## Al4P2AsSb (P3m1), (11-20) surface, 6.0 Å film
PBEsol+D3(BJ) results
electron affinity: 4.52 eV

## InPt<sub>4</sub>Sr (F-43m), Tl replacing In, 1 in 4
DFT-r2SCAN results
lattice constant a: 7.704 Å
mean distance from the doped site to its 16 nearest neighbours: 3.248 Å
change in volume per atom: 0.443 %

## (11-20)-oriented Cd<sub>3</sub>Mg<sub>2</sub>S<sub>4</sub>Te surface (R3m), 6.3 Å film
r²SCAN+rVV10 results
electron affinity: 3.69 eV

## (001)-oriented inverse perovskite Ba<sub>3</sub>SiO surface, 11.1 Å film
DFT-r2SCAN results
electron affinity: 1.48 eV

## Sc5BiSe4 (Immm)
BEEF-vdW results
density of states within about 0.2 eV of the Fermi level: 0.609 states/eV per atom

## VTi<sub>2</sub>Zr<sub>2</sub>N<sub>5</sub> (R-3m), neutral vacant Ti site, 40-atom cell, from the pure elements
SevenNet-0 (machine-learned potential) results
formation energy: 3.46 eV

## PtSe<sub>4</sub>V (C2/m, No. 12), atomically thin sheet, thickness of 2 layers
rVV10 results
cleavage energy: 0.53 J/m2

## (100)-oriented In<sub>3</sub>SbTe<sub>2</sub> surface (Immm), 6.5 Å film
SCAN+rVV10 results
work function: 4.46 eV

## MnO2 (Fd-3m)
DFT-HSE06 results
remark: not the ground state
net magnetic moment: 1.00 μB/atom

## α-PbO2-type SnO2 (Pbcn), Lu substituting for Sn, 1 in 8
DFT-r2SCAN results
lattice constant a: 4.780 Å
lattice constant b: 5.780 Å
lattice constant c: 5.276 Å
mean distance from the doped site to its 6 nearest neighbours: 2.184 Å
change in volume per atom: 2.371 %

## PdIr<sub>4</sub>Sc<sub>5</sub> (P4/mmm)
BEEF-vdW results
computed band gap: 0.00 eV

## wolframite-type ScNbO4 (P2/c), Li substituting for Sc, 1 in 8
DFT-r2SCAN results
net spin moment of the cell: 2 μB
largest spin moment on one atom: 0.667 μB

## ReLi<sub>2</sub>Br<sub>6</sub> (P-31m), 2D form, 1 layer
rVV10 results
remark: not the ground state
cleavage energy: 0.25 J/m2

## Ge<sub>2</sub>Bi<sub>2</sub>Te<sub>5</sub> (R3m), Al replacing Ge (site 2 of 2), 1 in 8
DFT (LDA) results
remark: doubtful: it includes the strain energy of another functional's geometry
substitution energy: -0.22 eV

## Sn<sub>2</sub>Ga<sub>3</sub>CuCa<sub>3</sub> (P-62m)
DFT-r2SCAN results
density of states within about 0.4 eV of the Fermi level: 0.292 states/eV per atom

## (110)-oriented Ni<sub>4</sub>Pt<sub>4</sub>CoFe surface (P4mm), 5.6 Å film
HISS results
computed band gap: 0.00 eV